First-principles data

| crystal | symmetry | case | theory | result |
|---|---|---|---|---|
| AlIn4PAs4 | I-4m2, tetragonal | (100) facet, 8.4 Å film | HSE06 | valence band maximum below the vacuum level 5.43 eV |
| Ti5TaN6 | C2/m | (010) surface, 13.5 Å film | r²SCAN | work function φ 3.06 eV |